First-principles data

1. GST124 (GeSb₂Te₄), sheet, both in-plane lattice constants changed by +0.75%: MS2 energy relative to the unstrained cell 0.711 meV/atom, mean in-plane stress, positive in tension 0.867 N/m
2. zinc-blende ZnSe, under biaxial strain of +3% in the (001) plane: DFT (PBEsol) energy relative to the unstrained cell 8.438 meV/atom, mean in-plane stress, positive in tension 2.119 GPa
3. Sn₄GeSi₃ (R3m), under biaxial strain of -0.5% in the (0001) plane: GFN1-xTB (tight binding) energy relative to the unstrained cell 0.421 meV/atom, mean in-plane stress, positive in tension -0.282 GPa
4. Pb₃Ti₂SnO₉ (Cm), -3% axial strain in the [001] direction: BLYP energy relative to the unstrained cell 3.791 meV/atom, uniaxial stress, positive in tension -2.642 GPa
5. trigonal selenium (P3₂21), -3.6% biaxial strain parallel to (10-10), zero out-of-plane strain: PBE+D3 energy relative to the unstrained cell 17.11 meV/atom, mean in-plane stress, positive in tension -3.288 GPa
6. In₃GaSe₃S (P3m1), +4.5% shear deformation between [1-100] and [0001]: r²SCAN+D3(BJ) energy relative to the unstrained cell 1.521 meV/atom, shear stress 0.344 GPa
7. WMoS2Se2, sheet, +0.8% biaxial strain in its plane: PET-OMat-S (machine-learned potential) energy relative to the unstrained cell 1.687 meV/atom, mean in-plane stress, positive in tension 1.090 N/m
8. Y₂SSe₂ (P-6m2), under biaxial strain of +1% in the (0001) plane: PET-OMat-S (machine-learned potential) energy relative to the unstrained cell 2.859 meV/atom, mean in-plane stress, positive in tension 1.486 GPa
9. CsH2PO4 (P21/m), +3.38% shear strain between [001] and [010]: SevenNet-0 (machine-learned potential) energy relative to the unstrained cell -1.568 meV/atom, shear stress 0.002 GPa
10. InAlAsSb (Pmm2), under biaxial strain of +3% in the (100) plane: DFT (PBE) energy relative to the unstrained cell 13.64 meV/atom, mean in-plane stress, positive in tension 2.671 GPa
11. cubic perovskite LAO, under biaxial strain of -3% in the (110) plane: PET-OMat-S (machine-learned potential) energy relative to the unstrained cell 28.31 meV/atom, mean in-plane stress, positive in tension -14.43 GPa
12. Ba₂HfZrO₆ (P4/mmm), under biaxial strain of -0.8% in the (110) plane: SCAN energy relative to the unstrained cell 2.267 meV/atom, mean in-plane stress, positive in tension -2.867 GPa